Calculated properties

Ge1 I2 La2 (P-3m1) was studied in r2SCAN+rVV10, where its E_f equals -1.49 eV atom⁻¹.
Li2 S2 Zn1 (R3m) was studied in r2SCAN, where its volume equals 17.5 Å3/atom.
GaAs grown in a hydrogen ambient (10^−1 bar, 750 °C, anion share 0.5) with Zn at a doping level of 10^19.18 cm⁻³ and given a post-growth anneal at 450 °C was studied in VASP (PBEsol), where its decimal logarithm of the hole number density per cubic centimetre equals 19.18, its log₁₀(compensating charge density/cm⁻³) equals 13.33 and its thermodynamic supersaturation equals -0.652 eV.
Within r2SCAN, Mg3 Sc1 (Amm2) is found to have a net magnetization of 0.00 Bohr magnetons per atom.
Within r2SCAN+rVV10, Ge1 Ir1 La1(110) (I41md) is found to have a γ_surf of 1.38 J/m2.
Si1 V1 Zr1 (P4/nmm) was studied in r2SCAN, where its mass per unit volume equals 5.78 g/cm3, its decomposition energy ΔEd (compound minus competing phases) equals -68 meV per atom, its cohesive energy per atom equals 5.82 eV atom⁻¹ and its total density of states (TDOS) at EF equals 0.43 per eV per atom.
BAs containing 10^19 Be atoms/cm³, grown at 800 °C and anion richness 0.5 (0 = anion-poor, 1 = anion-rich) was studied in VASP (PBEsol) (remark: in holes, at the solubility limit), where its log₁₀(doping limit/cm⁻³) equals 19.67.
The H_{i} defect in B1 ZrC was studied in r2SCAN, where its binding energy of a single interstitial H atom equals -0.65 eV, its volume change on inserting one H atom equals 2.6 Å3 and its net cell magnetic moment change ΔM for one added H atom equals 0.00 Bohr magnetons.
Within r2SCAN, BaRh2B2 (I4/mmm) is found to have a net magnetization of 0.00 Bohr magnetons per atom.
Si: silicon with 3 Si added, in charge state +2, structure ef86e3 was studied in our DFT code (PBEsol), where its energy relative to the starting structure equals 1.28 eV.
B1 Rh1(131) (Cmcm) was studied in r2SCAN, where its WF equals 4.80 eV.
Ag1 F6 Li1 (R-3) was studied in DD-RSH-CAM with spin-orbit coupling, where its calculated energy band gap equals 5.95 eV.
Within r2SCAN, Rb2 S3 Si1 (C2/m) is found to have a clamped-ion permittivity ε∞ computed with the r2SCAN functional of 3.30.
Within HSE with 33% exact exchange, GeO2 grown in a hydrogen ambient (10^0 bar, 800 °C, anion share 1) with Al at a doping level of 10^17.5 cm⁻³ and given a post-growth anneal at 750 °C (remark: hydrogen from H2 or its compound with the anion, whichever gives it the lower chemical potential) is found to have an acceptor ionization energy of 0.692 eV.
Cl6 Li2 Ti1 (C2/m) was studied in vdW-DF-cx, where its E_f equals -1.81 eV atom⁻¹.
Within PBE, Cu2 La4 S3 (P-3m1) is found to have a mass per unit volume of 5.94 g/cm3, a decomposition energy ΔEd (compound minus competing phases) of 29 meV per atom, a cohesive energy per atom of 5.18 eV atom⁻¹ and a total density of states (TDOS) at EF of 0.63 per eV per atom.